{"formula": "W₄Mo₃", "sg": "C2/m", "case": "(001) facet, 5.2 Å thick", "xc": "BEEF-vdW", "remark": "doubtful: it includes the strain energy of another functional's geometry", "surface energy per unit area [J m-2]": 3.86}
{"formula": "Hf₃NbCN₂", "sg": "I4mm", "case": "(100) facet, 9.0 Å thick", "xc": "HSE06", "remark": "doubtful: it includes the strain energy of another functional's geometry", "surface energy per unit area [J m-2]": 1.68}
{"formula": "AgCu₅", "sg": "Amm2", "case": "(110) facet, 6.7 Å thick", "xc": "r2SCAN", "surface energy per unit area [J m-2]": 1.50}
{"formula": "Ti₄Nb₄Zn", "sg": "I4/mmm", "case": "(100) facet, 9.4 Å thick", "xc": "HSE06", "remark": "doubtful: it includes the strain energy of another functional's geometry", "surface energy per unit area [J m-2]": 2.13}
{"formula": "RuWO₅", "sg": "Pmma", "case": "(110) facet, 4.0 Å thick", "xc": "LDA", "remark": "doubtful: it includes the strain energy of another functional's geometry", "surface energy per unit area [J m-2]": 1.72}
{"formula": "CoPt₈", "sg": "I4/mmm", "case": "(100) facet, 4.1 Å thick", "xc": "EAM (force field)", "surface energy per unit area [J m-2]": 2.69}
{"formula": "Sc6Au5Ga", "sg": "Cmmm", "case": "(010) surface, 14.3 Å film", "xc": "vdW-DF3-opt1", "remark": "doubtful: it includes the strain energy of another functional's geometry", "surface energy per unit area [J m-2]": 1.31}
{"formula": "Ru₃Ir", "sg": "Imm2", "case": "(100) facet, 8.1 Å thick", "xc": "PET-OMAD-S (machine-learned potential)", "surface energy per unit area [J m-2]": 3.64}
{"formula": "SrZnO₂", "sg": "Pna2₁", "case": "(100) facet, 9.4 Å thick", "xc": "r2SCAN", "remark": "doubtful: it includes the strain energy of another functional's geometry", "surface energy per unit area [J m-2]": 0.78}
{"formula": "ScBN₂", "sg": "P3m1", "case": "(112̄0) facet, 9.1 Å thick", "xc": "PBEsol", "surface energy per unit area [J m-2]": -1.61}
{"formula": "Ca₃PtGa₃Sn₂", "sg": "P6̄2m", "case": "(101̄0) facet, 12.5 Å thick", "xc": "r2SCAN", "surface energy per unit area [J m-2]": 0.79}
{"formula": "CaPt₂GaSi", "sg": "P4/nmm", "case": "(100) facet, 8.3 Å thick", "xc": "r2SCAN+D3(BJ)-ATM", "surface energy per unit area [J m-2]": 1.29}